DFT results

| crystal | functional | remark | result |
|---|---|---|---|
| a-(In<sub>2</sub>O<sub>3</sub>)<sub>0.387</sub>(Al<sub>2</sub>O<sub>3</sub>)<sub>0.294</sub>(SnO<sub>2</sub>)<sub>0.185</sub>(ZnO)<sub>0.134</sub> | r²SCAN+rVV10 | a learned potential made the glass; this method failed its lab check; its conductivities tend to be low | 100 K thermal conductivity by the Allen-Feldman (AF) method 0.409 W m-1 K-1; 150 K thermal conductivity by the Allen-Feldman (AF) method 0.555 W m-1 K-1; 200 K thermal conductivity by the Allen-Feldman (AF) method 0.661 W m-1 K-1; 250 K thermal conductivity by the Allen-Feldman (AF) method 0.736 W m-1 K-1; 400 K thermal conductivity by the Allen-Feldman (AF) method 0.856 W m-1 K-1; 500 K thermal conductivity by the Allen-Feldman (AF) method 0.893 W m-1 K-1 |
| a-Si<sub>81</sub>N<sub>19</sub> (2.413 g/cc) | r²SCAN+rVV10 | a learned potential made the glass | Young's modulus E 135.213 GPa; average number of nearest neighbors per atom 3.787; average nearest-neighbor bond length 2.189 Å; energy of formation from the elements -0.106 eV/atom; P -1.463 GPa |
| amorphous C86H14 at 3.024 g/cm³ | r²SCAN+rVV10 | a learned potential made the glass | Young's modulus E 669.968 GPa; average number of nearest neighbors per atom 3.701; average nearest-neighbor bond length 1.512 Å; energy of formation from the elements 0.488 eV/atom; P 21.656 GPa |
| amorphous In5Se95 | r²SCAN+rVV10 | a learned potential made the glass | vibrational specific heat (harmonic, T = 100 K) 0.227 J/g·K; vibrational specific heat (harmonic, T = 150 K) 0.264 J/g·K; vibrational specific heat (harmonic, T = 200 K) 0.281 J/g·K; vibrational specific heat (harmonic, T = 250 K) 0.290 J/g·K; vibrational specific heat (harmonic, T = 300 K) 0.296 J/g·K; vibrational specific heat (harmonic, T = 400 K) 0.301 J/g·K |